Q: What does DFT (PBE) give for Ti2CN (10-10) (space group P-3m1, #164) (5.2 Å film)?
A: The mean nearest-neighbour (NN) spacing is 2.053 Å, the film thickness measured between the outermost atomic centers is 3.719 Å and the minimum nearest-neighbour distance is 2.026 Å.

Task: estimate the DFT (LDA) result for TiMo (010) (space group Cmme, #67) (6.8 Å film).
Answer: mean nearest-neighbour (NN) spacing 2.572 Å, film thickness measured between the outermost atomic centers 4.484 Å and minimum nearest-neighbour distance 2.542 Å

Task: estimate the DFT (PBEsol) result for ScInN2 (100) (space group C2/m, #12) (20.6 Å film).
Answer: mean nearest-neighbour (NN) spacing 2.238 Å, film thickness measured between the outermost atomic centers 18.34 Å and minimum nearest-neighbour distance 2.135 Å

Q: What does DFT (PBE) give for SnSiO4 (010) (space group Cmmm, #65) (9.8 Å film)?
A: The mean nearest-neighbour (NN) spacing is 1.868 Å, the film thickness measured between the outermost atomic centers is 8.853 Å and the minimum nearest-neighbour distance is 1.748 Å.

Task: estimate the rev-vdW-DF2 result for an ultrathin sheet of 2H-MoTe2 (2 layers).
Answer: mean nearest-neighbour (NN) spacing 2.728 Å, vertical distance between the top and bottom atoms 10.71 Å and average interlayer spacing 7.090 Å

Q: What does rev-vdW-DF2 give for an ultrathin sheet of SnGeSb4Te8 (space group P2/m, #10) (1 layer)?
A: The mean nearest-neighbour (NN) spacing is 3.018 Å, the vertical distance between the top and bottom atoms is 11.06 Å, the cell parameter a is 4.306 Å and the b lattice parameter is 7.477 Å.

Task: estimate the DFT (PBE) result for ScAlO3 (001) (space group C2/m, #12) (19.2 Å film).
Answer: mean nearest-neighbour (NN) spacing 1.932 Å, film thickness measured between the outermost atomic centers 17.05 Å and minimum nearest-neighbour distance 1.806 Å

Q: What does r²SCAN+D3(BJ) give for an ultrathin sheet of NbSnS3Se (space group Cm, #8) (2 layers)?
A: The mean nearest-neighbour (NN) spacing is 2.476 Å, the vertical distance between the top and bottom atoms is 8.997 Å and the average interlayer spacing is 5.909 Å.

Q: What does DFT (PBE) give for V2RuCoSi2 (100) (space group Pmn2_1, #31) (7.4 Å film)?
A: The mean nearest-neighbour (NN) spacing is 2.307 Å, the film thickness measured between the outermost atomic centers is 6.300 Å and the minimum nearest-neighbour distance is 2.192 Å.

Task: estimate the DFT (PBE) result for Cu2InAlO4 (10-10) (space group P-3m1, #164) (5.4 Å film).
Answer: mean nearest-neighbour (NN) spacing 1.883 Å, film thickness measured between the outermost atomic centers 4.950 Å and minimum nearest-neighbour distance 1.845 Å

Q: What does DFT (PBEsol) give for a (001)-oriented surface of low cristobalite (SiO2) (15.8 Å film)?
A: The mean nearest-neighbour (NN) spacing is 1.603 Å, the film thickness measured between the outermost atomic centers is 14.86 Å and the minimum nearest-neighbour distance is 1.519 Å.

Task: estimate the DFT (PBEsol) result for a (0001)-cut slab of Y (about 11 Å thick, with Hf for the outermost Y).
Answer: mean nearest-neighbour (NN) spacing 3.155 Å, vertical distance between the top and bottom atoms 7.818 Å and nearest-neighbor distance between a substituted site and the rest of the film 3.155 Å

Q: What does DFT (PBE) give for L21 NbRu2Al (110) (6.6 Å film)?
A: The mean nearest-neighbour (NN) spacing is 2.609 Å, the film thickness measured between the outermost atomic centers is 4.597 Å and the minimum nearest-neighbour distance is 2.568 Å.

Q: What does DFT (PBE) give for the (100) surface of TiPtSi2 (space group Pmn21) (6.1 Å film)?
A: The mean nearest-neighbour (NN) spacing is 2.506 Å, the film thickness measured between the outermost atomic centers is 4.315 Å and the minimum nearest-neighbour distance is 2.435 Å.

Q: What does DFT (PBEsol) give for Pb4SnSe5 (110) (space group I4/mmm, #139) (12.1 Å film)?
A: The mean nearest-neighbour (NN) spacing is 2.833 Å, the film thickness measured between the outermost atomic centers is 9.027 Å and the minimum nearest-neighbour distance is 2.727 Å.

Q: What does DFT (PBE) give for B3 AlSb (110) (13.2 Å film)?
A: The mean nearest-neighbour (NN) spacing is 2.680 Å, the film thickness measured between the outermost atomic centers is 11.54 Å and the minimum nearest-neighbour distance is 2.662 Å.

Q: What does DFT (PBE) give for the (110) surface of zinc-blende AlAs (space group F-43m) (14.2 Å film)?
A: The mean nearest-neighbour (NN) spacing is 2.466 Å, the film thickness measured between the outermost atomic centers is 12.61 Å and the minimum nearest-neighbour distance is 2.444 Å.

Q: What does DFT (PBE) give for a (10-10) film of Ta2C (about 8 Å thick, with W for the outermost Ta)?
A: The mean nearest-neighbour (NN) spacing is 2.132 Å, the vertical distance between the top and bottom atoms is 6.441 Å and the nearest-neighbor distance between a substituted site and the rest of the film is 2.051 Å.

Q: What does DFT (PBEsol) give for the (001) surface of AuSb2 (space group Pa-3) (13.3 Å film)?
A: The mean nearest-neighbour (NN) spacing is 2.730 Å, the film thickness measured between the outermost atomic centers is 11.55 Å and the minimum nearest-neighbour distance is 2.707 Å.

Task: estimate the DFT (PBEsol) result for a (0001)-cut slab of Ag2In3 (about 12 Å thick, with Al for the outermost In).
Answer: mean nearest-neighbour (NN) spacing 2.794 Å, vertical distance between the top and bottom atoms 9.210 Å and nearest-neighbor distance between a substituted site and the rest of the film 2.728 Å

Task: estimate the DFT (PBE) result for the (110) surface of Cd3SSe2 (space group Cmc21) (8.5 Å film).
Answer: mean nearest-neighbour (NN) spacing 2.566 Å, film thickness measured between the outermost atomic centers 8.066 Å and minimum nearest-neighbour distance 2.485 Å

Q: What does DFT (PBEsol) give for the (110) surface of Cd2SSe (space group P4/mmm) (8.3 Å film)?
A: The mean nearest-neighbour (NN) spacing is 2.696 Å, the film thickness measured between the outermost atomic centers is 5.800 Å and the minimum nearest-neighbour distance is 2.592 Å.

Task: estimate the DFT (PBEsol) result for TaWSi4 (100) (space group C2/m, #12) (8.0 Å film).
Answer: mean nearest-neighbour (NN) spacing 2.560 Å, film thickness measured between the outermost atomic centers 6.417 Å and minimum nearest-neighbour distance 2.535 Å

Task: estimate the DFT (PBE) result for K4NaCl5 (11-20) (space group R-3m, #166) (8.8 Å film).
Answer: mean nearest-neighbour (NN) spacing 2.976 Å, film thickness measured between the outermost atomic centers 6.747 Å and minimum nearest-neighbour distance 2.700 Å